First-principles data

1. substrate-free TiO2 film (tetragonal rutile, P42/mnm) with (101) orientation and 6 layers of cations, 2×1 cell, with 2 HF taken up on each face per 50 Å² cell: one-shot HSE06 on r2SCAN+rVV10 orbitals and geometries (remark: not checked against measurements; sensitive to the arrangement of H; the k-mesh can miss a band edge) ionization energy averaged over both surfaces 8.50 eV
2. antipolar Pbca ZrO2 (100) slab in vacuum (6 cation layers), indexed on a 10.1 × 5.3 × 5.1 Å cell, with 2 × (O added as a peroxide) on each face per 27 Å² cell: HSE06 on r2SCAN+rVV10 geometries (remark: this method missed its lab check; the k-mesh can miss a band edge) ionisation energy from the bulk band edge (mean of both faces) 10.36 eV
3. a free-standing (112) film of 8 cation layers cut from tetragonal (P42/nmc) HfO2, indexed on a 3.6 × 3.6 × 5.2 Å cell, with 3 × (O replaced by 2 F) on each face per 36 Å² cell: r2SCAN+rVV10 (remark: not checked against measurements; the film left that phase as it relaxed, and what it became depends on the search; the k-mesh can miss a band edge) ionization energy averaged over both surfaces 9.91 eV, E_vac − E_CBM averaged over both faces 4.58 eV, calculated band gap (counting any surface states) 5.3 eV
4. freestanding (001)-oriented Hf0.5Zr0.5O2 thin film 7 cation layers thick, cut from the ferroelectric orthorhombic Pca2_1 phase, polar axis c, Hf and Zr in alternate planes, bare, faces named by its polarization as cut: r2SCAN+rVV10 (remark: not checked against measurements; the film left that phase as it relaxed, and what it became depends on the search; the k-mesh can miss a band edge) surface ionization energy at the positive end of the polarization 7.45 eV, ionisation potential at the negatively polarised face 7.35 eV, EA of the positively polarized surface 3.31 eV, electron affinity χ of the negatively poled surface 3.22 eV, calculated band gap (counting any surface states) 4.1 eV